First-principles data

- Mg2Hg2TeSe3 [R3m], Br substituting for Se (site 2 of 3), 1 in 12: MACE-MPA-0 (machine-learned potential) substitution energy -0.34 eV
- Cr3S4-type Co₃Se₄(001) surface, 10.6 Å thick layer: DFT (PBEsol) work function 5.05 eV
- monoclinic Co1 Cu1(100) surface [C2/m], 4.0 Å thick layer: vdW-DF-cx (remark: doubtful: it includes the strain energy of another functional's geometry) surface energy σ 2.45 J/m^2
- trigonal Al2 Ga3 In1 N6 [P3m1], neutral gallium-site vacancy (V_{Ga}) (site 3 of 3), 36-atom simulation cell, with respect to the elemental phases: PET-OMat-S (machine-learned potential) formation energy 6.90 eV
- rhombohedral Bi2 Se1 Te2 [R-3m]: PBE+D3(BJ) volume 31.5 Å³ per atom
- Sb2Se25 [C2], far pair: DFT (PBEsol) binding energy E_b of the defect pair (negative for attraction) -0.086 eV
- hawleyite (CdS): PBE+D3 calculated E_g^dir 1.273 eV; vs experimental value: band gap = 2.42 eV (sphalerite, 298 K)
- orthorhombic F4 Pt1(100) surface [Fdd2], 11.6 Å thick layer: DFT (PBEsol) work function 8.03 eV